First-principles data

Q: What does r²SCAN give for YScAl [Pnma]?
A: The compression modulus is 64 GPa.

Task: estimate the r²SCAN result for Ti2IrIn [I4/mmm].
Answer: compression modulus 135 GPa

Q: What does r²SCAN give for Ba4Al6O12(O2) [Cmc21]?
A: The compression modulus is 83 GPa.

Q: What does r²SCAN give for PbMgCl<sub>6</sub> [P-31c, #163]?
A: The compression modulus is 11 GPa.

Q: What does r²SCAN give for MnIr<sub>2</sub> [I4/mmm, #139]?
A: The compression modulus is 228 GPa.

Q: What does r2SCAN+U give for SrLa<sub>15</sub>Ni<sub>8</sub>O<sub>24</sub>F<sub>16</sub> [P1, #1]?
A: The compression modulus is 103 GPa.

Q: What does r²SCAN give for Hf2Si3 [P-4m2]?
A: The compression modulus is 137 GPa.

Task: estimate the r²SCAN result for LaYO<sub>2</sub>(O<sub>2</sub>) [Cm, #8].
Answer: compression modulus 141 GPa

Q: What does r²SCAN give for Ca<sub>2</sub>BeZn<sub>3</sub>P<sub>4</sub> [P2<sub>1</sub>/m, #11]?
A: The compression modulus is 77 GPa.

Task: estimate the r2SCAN+U result for SrCdFeGaO<sub>5</sub> [P2<sub>1</sub>2<sub>1</sub>2<sub>1</sub>, #19].
Answer: compression modulus 141 GPa

Task: estimate the r²SCAN result for NaHf<sub>3</sub>N<sub>4</sub> [R-3m, #166].
Answer: compression modulus 165 GPa

Task: estimate the r²SCAN result for TaNi13Pd2Al4 [C2/m].
Answer: compression modulus 206 GPa

Q: What does r²SCAN give for Ca<sub>2</sub>As<sub>2</sub>O<sub>5</sub> [Pnma, #62]?
A: The compression modulus is 64 GPa.

Q: What does r2SCAN+rVV10 give for HfTi<sub>2</sub>O<sub>6</sub> [Fddd, #70]?
A: The compression modulus is 199 GPa.

Q: What does r²SCAN give for Sc<sub>6</sub>Os<sub>6</sub>Ga<sub>17</sub> [Fm-3m, #225]?
A: The compression modulus is 114 GPa.

Task: estimate the r²SCAN result for Ac2CuO4 [I4/mmm].
Answer: compression modulus 126 GPa

Q: What does r2SCAN+rVV10 give for Li<sub>2</sub>In<sub>5</sub>As<sub>3</sub>Te<sub>4</sub> [I-4m2, #119]?
A: The compression modulus is 38 GPa.

Q: What does r²SCAN give for CsLaZnTe<sub>3</sub> [Cmcm, #63]?
A: The compression modulus is 18 GPa.

Task: estimate the r2SCAN+rVV10 result for HgGeSe [P2<sub>1</sub>/m, #11].
Answer: compression modulus 29 GPa

Task: estimate the r²SCAN result for SrLa<sub>2</sub>Ge<sub>2</sub>Si [Cmcm, #63].
Answer: compression modulus 59 GPa

Q: What does r2SCAN+rVV10 give for NaIr<sub>4</sub>GaAl<sub>2</sub>Ge [P4/nmm, #129]?
A: The compression modulus is 114 GPa.

Task: estimate the r²SCAN result for Nb18N19 [Pmm2].
Answer: compression modulus 313 GPa

Task: estimate the r²SCAN result for Mg2PtSi [P63/mmc].
Answer: compression modulus 109 GPa

Task: estimate the r2SCAN+rVV10 result for LiCoGa<sub>2</sub> [Fm-3m, #225].
Answer: compression modulus 111 GPa